* C on Si's site near the interface of nitrided SiO2 on the polar faces of 4H-SiC, 1.1 Å into the 4H-SiC from interface 2, the C face, (000-1), of 4H-SiC against nitrided SiO2, at a site bonded to 2 C + 2 N: HSE (remark: one site in one model; includes a wider rearrangement of the stack; this method missed its lab check) transition level above valence band of 4H-SiC (0/-1) 1.80 eV, transition level below conduction band of 4H-SiC (0/-1) 1.34 eV, transition level above valence band of amorphous SiO2 (0/-1) 4.08 eV, transition level below conduction band of amorphous SiO2 (0/-1) 3.39 eV